First-principles data

[GGA-PBEsol] H-terminated Si(100)-(2×1) (one H per dimer atom), band of the Si-H stretch of SiH bonded to three Si (2 modes per cell) at the reacting site after the step Si-H* + CoCp2 → Si-C5H5* + CoH(C5H5), simulation cell of 1.2 nm² (remark: not checked against measurements; the product may have lower forms; rough, from few k-points): per-cell infrared absorption intensity summed over x and y in the surface plane = 40 km/mol
[r2SCAN+rVV10] low-cristobalite SiO₂(101) (single-silanol coverage: 4.9 nm⁻²), band of the Si-O stretch of OH bonded to Si (mixed with the bend of OH bonded to Si; motion of the slab's own bonds; 5 modes per cell) at the reacting site before the step O-SiMe3* + HfCl4 → O-HfCl3* + SiMe3Cl (earlier: SiMe3(NMe2) binds at O-H and loses NMe2 as HNMe2), simulation cell of 1.6 nm² (remark: not checked against measurements): out-of-plane IR intensity per cell = 430 km/mol
[r2SCAN+rVV10] pristine Ru(0001) slab, band of the N-C stretch of CH3 bonded to N (one mode per cell) at the reacting site after the step NMe2* → NMe* + CH3* (earlier: NMe2 is adsorbed alone), simulation cell of 1.0 nm² (remark: not checked against measurements; the product may have lower forms): out-of-plane IR intensity per cell = 7.4 km/mol
[r2SCAN+rVV10] (1̄11) facet of monoclinic HfO₂ hydroxylated to 2.3 terminal and 2.3 bridging OH sites per nm², band of the O-H stretch of hydrogen-bonded OH bonded to two Hf (the 2nd highest in wavenumber of 3 such; one mode per cell) at the reacting site after the step O-H* + TaCl5 → O-TaCl4* + HCl, simulation cell of 1.3 nm² (remark: not checked against measurements; the product may have lower forms): out-of-plane IR intensity per cell = 15 km/mol
[GGA-PBEsol] β-Si₃N₄(0001) surface terminated with 6.0 OH and 6.0 NH per nm², band of the bend of NH bonded to two Si (the higher in wavenumber of 2 such; 2 modes per cell) at the reacting site before the step O-H* + HfCl4 → O-HfCl3* + HCl, simulation cell of 1.5 nm² (remark: not checked against measurements): out-of-plane IR intensity per cell = 30 km/mol
[r2SCAN+rVV10] amorphous InGaZnO₄ surface with 6.9 OH groups per nm², band of the Hf-O stretch of O bonded to Hf and two Zn (mixed with the symmetric Zn-O stretch of O bonded to Hf and two Zn; one mode per cell) at the reacting site before the step O-H* + O-HfCl3* → (O)2HfCl2* + HCl (earlier: HfCl4 binds at O-H and loses Cl as HCl), simulation cell of 1.2 nm² (remark: not checked against measurements; one small patch, and a learned potential made the glass): out-of-plane IR intensity per cell = 85 km/mol
[r2SCAN+rVV10] hydroxylated wurtzite ZnO(0001), with 5.6 bridging OH per nm², band of the antisymmetric Si-C stretch of CH3 bonded to Si (mixed with the rock of CH3 bonded to Si; 2 modes per cell) at the reacting site after the step O-H* + SiMe3(NMe2) → O-SiMe3* + HNMe2, 1.1 nm² cell (remark: not checked against measurements; the slab has an unscreened polarization field; the product may have lower forms): out-of-plane IR intensity per cell = 0.5 km/mol
[GGA-PBEsol] hydroxylated alpha-Al₂O₃ (0001) carrying 15.3 × 10¹⁴ bridging OH/cm², band of the O-H stretch of weakly hydrogen-bonded OH bonded to two Al (2 modes per cell) at the reacting site after the step O-H* + HfCl4 → O-HfCl3* + HCl, simulation cell of 1.4 nm² (remark: not checked against measurements; the product may have lower forms): out-of-plane IR intensity per cell = 230 km/mol
[GGA-PBEsol] bare Mo(110), band of the umbrella of CH3 bonded to C (mixed with the antisymmetric deformation of CH3 bonded to C; the higher in wavenumber of 2 such; one mode per cell) at the reacting site after the step ZnEt2 → ZnEt* + Et*, 1.1 nm² cell (remark: not checked against measurements; the product may have lower forms): out-of-plane IR intensity per cell = 1.9 km/mol